Q: What does N12 give for a (100) thin film of LaPtRhGe$_{2}$ (~8 Å thick, indexed on the ordered crystal's axes, outermost Pt replaced by Ir)?
A: The electronic DOS in a window of about ±0.2 eV centered on the Fermi energy is 0.610 states/eV per atom.